MACE-MPA-0 (machine-learned potential) gives the Au-Pb-Bi compound AuPbBi (space group F-43m) (remark: without LO-TO splitting) a highest-frequency Γ mode without LO–TO splitting of 78 cm-1. r2SCAN meta-GGA predicts that the Co-Pd-Ni compound CoPdNi2 (space group R3m) (biaxially strained by -1.2% in the (0001) plane) (remark: without LO-TO splitting) has a highest-frequency Γ mode without LO–TO splitting of 297 cm-1.